At the r2SCAN+rVV10 level, Sb adatom on freestanding h-BN (monolayer) with a Stone-Wales bond-rotation defect (at the site of strongest binding) (remark: the atom heals the defect) shows a height above the mid-plane of the sheet of 3.48 angstrom, a net Bader charge of Sb of 0.02 e, a Hirshfeld spin moment of Sb of 2.83 μB, a total spin moment M_tot of 3 μB, a closest Sb–N distance of 3.50 angstrom and a closest Sb–B distance of 3.71 angstrom.
According to RPBE//rev-vdW-DF2, the reaction CH3C(O)2CHC(CH2)O* → CH3C(O)2CC(CH2)O* + H* on Mo(111) has a barrier height from the adsorbed reactant to the transition state of 0.94 eV.
According to rev-vdW-DF2//r2SCAN+rVV10, the reaction [C6H4S]H* + RuO4 → [C6H4S]ORuO2(OH)* at a full inhibitor layer of benzenethiol (bound by PhSH + NH2* → C6H5S* + NH3; 3.4 per nm²), less one molecule per cell, on a-Si₃N₄ with 4.3 NH₂/nm² and 4.3 NH/nm² (supercell area of 1.16 nm²) (remark: not checked against measurements; from a constrained structure, not a true saddle; its edge-sharing tetrahedra may be unusually reactive; one patch of a glass that a learned potential made; the slab has a lower form; the true top may be higher) has a ΔE‡ relative to the separated reactants of 0.30 eV and a ΔE‡ (from the adsorbed state) of 0.70 eV.
At the r2SCAN+rVV10 level, monoclinic P21/c HfO₂ co-doped with Lu (3.12%) and Nb (3.12%) on the cation sublattice (relaxed lattice parameters and positions (zero stress), one Hf₃₀LuNbO₆₄ SQS, no configurational averaging) shows a mass density ρ of 10.064 g/cm^3 and an effective polar-mode frequency of 344 cm⁻¹.